Simulation summary

(100)-oriented CaFe<sub>4</sub>Al<sub>8</sub> surface (I4/mmm) | r2SCAN meta-GGA | surface energy γ: 1.53 J/m2
MnOs3 (P63/mmc), (10-10) surface | r2SCAN meta-GGA | surface energy γ: 2.87 J/m2
(10-13)-oriented TmMn<sub>6</sub>InSn<sub>5</sub> surface (P-6m2) | r2SCAN meta-GGA | surface energy γ: 1.05 J/m2
(10-10)-oriented WC-type molybdenum monocarbide surface | r2SCAN meta-GGA | surface energy γ: 3.52 J/m2
(100)-oriented Ni<sub>2</sub>Ta<sub>8</sub>O<sub>15</sub> surface (C2/c) | r2SCAN meta-GGA (remark: perhaps lowered by a distortion) | surface energy γ: 1.16 J/m2
(121)-oriented perovskite gadolinium nickelate surface (Pnma) | r2SCAN meta-GGA | surface energy γ: 1.39 J/m2
(10-12)-oriented arsenic pentafluoride surface (P6<sub>3</sub>/mmc) | r2SCAN+rVV10 | surface energy γ: 0.13 J/m2
(120)-oriented orthorhombic silicon diselenide surface | r2SCAN+rVV10 | surface energy γ: 0.13 J/m2
(101)-oriented Ca<sub>5</sub>Sb<sub>3</sub>O surface (I4/mcm) | r2SCAN meta-GGA | surface energy γ: 0.68 J/m2
Zr2RhAu3 (P4mm), (111) surface | r2SCAN meta-GGA | surface energy γ: 1.51 J/m2
(110)-oriented L10 platinum manganese surface | r2SCAN meta-GGA | surface energy γ: 2.09 J/m2
(103)-oriented Sm<sub>2</sub>Ru<sub>5</sub>Ga<sub>9</sub> surface (I4/mmm) | r2SCAN meta-GGA | surface energy γ: 1.55 J/m2
Hf6Fe5Cu (Immm), (100) surface | r2SCAN meta-GGA | surface energy γ: 2.19 J/m2
Cu2SiSe3 (Cc), (111) surface | r2SCAN+rVV10 (remark: may be polar) | surface energy γ: 0.59 J/m2
RaF2 (Fm-3m), (331) surface | r2SCAN+rVV10 | surface energy γ: 0.50 J/m2
(100)-oriented rock-salt scandium monosulfide surface | DFT-LDA | surface energy γ: 0.71 J/m2
Pd3S8 (R-3), (6-2-45) surface | r2SCAN meta-GGA (remark: perhaps lowered by a distortion) | surface energy γ: 0.40 J/m2
MgBe2Se3 (Cmc21), (310) surface | r2SCAN meta-GGA | surface energy γ: 0.47 J/m2
Sc2Ni3Ge5 (Cmc21), (041) surface, no spin | r2SCAN meta-GGA | surface energy γ: 1.08 J/m2
(0001)-oriented α-rhodium(III) oxide surface | r2SCAN meta-GGA | surface energy γ: 1.60 J/m2
Mg2NCl (R-3m), (0001) surface | r2SCAN meta-GGA | surface energy γ: 0.43 J/m2
(120)-oriented ordered Ga<sub>0.75</sub>Al<sub>0.25</sub>N surface (Pmn2<sub>1</sub>) | r2SCAN meta-GGA | surface energy γ: 2.05 J/m2
(130)-oriented TmMn<sub>4</sub>Si<sub>2</sub> surface (Cmmm) | r2SCAN meta-GGA | surface energy γ: 1.60 J/m2
(010)-oriented AgCdAlTe<sub>3</sub> surface (C222<sub>1</sub>) | r2SCAN+rVV10 | surface energy γ: 0.41 J/m2